## a single N adatom on W(100)
r²SCAN+rVV10 results
remark: probably depends on the cell's size; the slab's magnetism may be an artefact
nearest W neighbor distance in the transition-state geometry of the most favorable hop: 1.89 Å
adatom z coordinate at the saddle point of the easiest hop, with the clean surface's topmost atom at z = 0: 1.14 Å
QTAIM (Bader) charge at the saddle point of the lowest-barrier hop: -1.25 e
absolute Hirshfeld spin moment of the adatom at the saddle point of the easiest hop: 0.00 μ_B